## La₃Co₂B₂N₃(110) slab in I4/mmm, outermost layer 2 Co, subsurface La₃B₂N₃
r²SCAN results
work function Φ: 2.92 eV

## Zn3Se2S in Cc, interstitial Se
r2SCAN with HSE06 band edges results
no. of unpaired e⁻ (charge +2): 0.00
no. of unpaired e⁻ (charge +1): 1
no. of unpaired e⁻ (charge 0): 0.00

## HgCd3Cl8 in R-3m, Pm on Hg's site
r2SCAN+rVV10 with HSE06 band edges results
non-4f unpaired-electron count for net charge +1: 0.00
non-4f unpaired-electron count for net charge 0: 1
non-4f unpaired-electron count for net charge -1: 0.00

## Y₃Al₅O₁₂ (YAG), Cuᵢ migration, garnet, q = +2, unpaired electrons: 1
r²SCAN results
remark: this method missed its lab check
migration energy along the [1 -1 -1] direction: 0.46 eV

## AgAlGe₂O₆(110) slab in C2/c, outermost layer a half-occupied layer of O, subsurface a half-occupied layer of O and Ag
r²SCAN results
displacement of surface oxygen atoms away from the middle of the slab: -0.27 angstrom

## Sr₆Sc₂Al₄O₁₅(201) slab in C2, outermost layer O (out of SrAlO), subsurface SrO, SrAl (out of SrAlO) and O, from the bulk band edges
r²SCAN results
E_vac − E_CBM: 1.53 eV

## TaₓHf₁₋ₓB₂ (x = 0.5) in P6/mmm, configurationally random alloy
r²SCAN results
mixing enthalpy: -6.2 meV atom⁻¹
interaction parameter of mixing Ω_mix: -0.074 eV per shared site
mass density: 11.78 g/cm^3
excess volume over the linear Vegard interpolation between end members: -0.3 %

## Al2O3 in C2/m, In migration by the interstitial mechanism, θ-phase, charge +1
HSE results
migration energy along [0 1 0]: 1.09 eV